[r²SCAN] amorphous In-Ga-Zn oxide (In:Ga:Zn = 1:1:2), O atom (bonded to 1 Ga and 2 Zn; 3.56 Å from the defect) at interstitial H (charge +1; as a hydroxyl; nearest metals Zn at 2.6 Å, In at 2.6 Å, In at 2.8 Å, Zn at 2.8 Å and Ga at 3.0 Å) (remark: not checked against measurements; a learned potential made the glass; without the cell's charged background, about 0.2 eV higher per unit of positive charge; with the core hole its sign may differ): initial-state O 1s binding-energy shift (relative to its element's mean in the defect-free film) = -0.33 eV, initial-state O 1s binding-energy shift (relative to the same atom without the defect) = -0.05 eV
[HSE06-D3(BJ)//r²SCAN+rVV10] otherwise clean silicon (001) surface with 2×1 periodicity and a single phosphorus atom immediately below the reaction site, reaction SiH3* → SiH2* + H* (decomposition of an adsorbed fragment; the group's H moves to a surface Si atom that is three or more bonds from its site, and its Si atom bonds to a surface Si atom that is two bonds from its site) at the two atoms of one dimer (Si-SiH3 and Si-H), A = 2.36 nm² per surface cell (remark: not checked against measurements; a bare dimer is flat rather than buckled in some state): reaction energy = -0.85 eV, reaction energy (to the product, at the best site found) = -1.06 eV
[HSE06+D3(BJ)//r²SCAN+rVV10] Pt_2 on clean GaN(101̄0), most stable structure located, not reacted with the substrate (remark: the same calculation in r2SCAN+rVV10 missed its lab check): binding energy per atom against isolated adatoms (positive if bound) = 0.22 eV, energy to detach one atom as an isolated adatom = 0.45 eV, binding energy per atom against free atoms (positive if bound) = 4.04 eV
[rev-vdW-DF2//r²SCAN+rVV10] TiN(111), with a full layer of O in the places of the next N, after adsorbing 3.2 F per nm², removal of one surface atom as TiF(g), surface area of 0.93 nm² per cell (remark: not checked against measurements; a rebuilt layer, which a real surface needn't reach; an upper bound): removal energy (at the easiest site found, with any ligands taken from the surface) = 8.20 eV
[RPBE//rev-vdW-DF2] loss of one H atom from adsorbed SiHI₂ to the Co/Si-terminated CoSi₂(110) surface, leaving SiI₂* and H*: activation barrier from the adsorbed reactant = 0.07 eV
[PBE0-D3(BJ)] gas-phase reaction Hf(MeCp)Cl3 → Hf(MeCp)Cl2 + Cl: Hf-Cl distance to the leaving ligand in the reactant = 2.342 Å, total Wiberg-Mayer bond order to the leaving ligand = 1.00, relaxed force constant of the bond that breaks = 225 N/m, Bader charge on the leaving ligand in the reactant = -0.64 e, electronic dissociation energy to unrelaxed fragments = 526 kJ/mol
[PBE0-D3(BJ)] gas-phase reaction TiCp2Cl2 + H2O → TiCpCl2(OH) + CpH (remark: not checked against measurements; the barrier from the reactants' complex may be much higher): activation enthalpy at 298 K (one step, from separated reactants) = 85.1 kJ/mol, activation entropy at 298 K and 1 bar (one step, from separated reactants) = -141 J/(mol K)
[GGA-PBEsol] NiAl in Pm3̄m, step along [011] on the Al-terminated (100) surface, one-layer steps separated by 4.0 Å terraces on vicinal (2 1̄ 1), unreconstructed and stoichiometric, minimum-energy edge termination in PBEsol with chemical potentials halfway between their limits, edge atom with fewest neighbors is Al with 6 (remark: rough, as it depends on the slab's thickness; such dipoles came out smaller than the few measured ones): step dipole moment per period (positive if it lowers the work function) = 0.003 D
[a collision-limit estimate on PBE0-D3(BJ)] gas-phase reaction MnBr → Mn + Br (remark: not checked against measurements): log10 of an upper bound on the high-pressure rate constant in s⁻¹ (200 °C) = -20.2, log10 of an upper bound on the high-pressure rate constant in s⁻¹ (300 °C) = -14.2, log10 of an upper bound on the high-pressure rate constant in s⁻¹ (400 °C) = -10.0
[r²SCAN+rVV10] clean (110) surface of molybdenum, surface Mo atom (bonded to 10 Mo, and to O of the adsorbate; level with the adsorbate-free surface's top heavy atom; one of 2 alike) beside intact adsorbed acetone, areal coverage of 0.89 per square nanometer: shortest bond length Mo-Mo = 2.63 Å, longest bond length Mo-Mo = 3.18 Å, bond length Mo-O (to the adsorbate) = 2.14 Å
[transition-state theory on ωB97M(2)//PBE0-D3(BJ) with Lindemann falloff] gas-phase reaction Co(EtCp)2 → Co + [CH3][CH2][C]1[CH][CH][CH][CH]1[CH]1[CH][CH][CH][C]1[CH2][CH3] (remark: the same calculation in ωB97M-V missed its lab check on main-group rates; the saddle lies below the separated products; far from the other functionals; a ground state's spin is unsure; a bond opens before this saddle, over an unknown barrier; the products need a change of spin): log10 of an upper bound on the rate constant in s⁻¹ (300 °C, in 100 Pa of N2) = -32.3
[LAK on r²SCAN geometries] non-crystalline In-Zn oxide of metal composition In:Zn = 1:1, Zn atom (bonded to 4 O and 1 H; to 5 O without the defect; 1.82 Å from the defect) at an O vacancy holding one H (charge +1; as H on metal; the missing O was bonded to 1 In and 3 Zn; nearest metals Zn at 1.9 Å, Zn at 2.0 Å, Zn at 2.2 Å, In at 2.4 Å and Zn at 3.0 Å) (remark: such values missed their lab check; a learned potential made the glass): quadrupole coupling C_Q of ⁶⁷Zn = 12.3 MHz